Calculated properties

Crystal  Symmetry  Case  Method  Remark  Result
α-quartz SiO2  P3221  vacancy of O next to interstitial H, charge 0, spin 1/2, about C1 symmetry, nucleus: O with 2 Si at 1.61 Å, 3.85 Å from the atom with the most spin  DD-PBE0 on HSE06 geometries  this charge is never the stable one  isotropic ¹⁷O hyperfine coupling a -1.88 MHz; axial ¹⁷O hyperfine coupling b (A∥ = a + 2b) -0.75 MHz; quadrupole coupling eQVzz/h of ¹⁷O -5.42 MHz; net spin on the atom (in its Voronoi cell) 0.007 electrons
monoclinic HfO2  P21/c  interstitial Mo, charge -3, spin 1/2, about C1 symmetry, nucleus: O with 3 Hf at 2.01 to 2.14 Å, 3.1 Å from the atom with the most spin  PBEsol on HSE06 geometries  this charge is never the stable one  isotropic ¹⁷O hyperfine coupling a -17.0 MHz; axial ¹⁷O hyperfine coupling b (A∥ = a + 2b) -5.26 MHz; quadrupole coupling eQVzz/h of ¹⁷O 0.77 MHz; net spin on the atom (in its Voronoi cell) 0.053 electrons
θ-Al$_2$O$_3$  -  V$_{O}$ center, charge +1, spin 1/2, on the O site with 3 Al at a mean 1.83 Å, about Cs symmetry, nucleus: O with 3 Al at 1.74 to 1.89 Å, 1.74 Å from the atom with the most spin, mean of 2 alike  r2SCAN on HSE06 geometries  this charge is never the stable one; in a test radical the isotropic part was over 25% off the all-electron value  isotropic ¹⁷O hyperfine coupling a -29.8 MHz; axial ¹⁷O hyperfine coupling b (A∥ = a + 2b) -6.36 MHz
ZnGaInO$_4$  #10  Zn$_{Ga}$–N$_{O}$, Ga and Zn ordered in rows, charge +3, spin 1/2, on the O site with 1 Ga and 3 In at a mean 2.15 Å, about C1 symmetry, nucleus: O with 1 N at 1.35 Å and 3 Zn at 2.07 to 2.19 Å, 1.35 Å from the atom with the most spin  PBEsol on HSE06 geometries  -  isotropic ¹⁷O hyperfine coupling a -6.90 MHz; axial ¹⁷O hyperfine coupling b (A∥ = a + 2b) -22.1 MHz; quadrupole coupling eQVzz/h of ¹⁷O -10.4 MHz; net spin on the atom (in its Voronoi cell) 0.124 electrons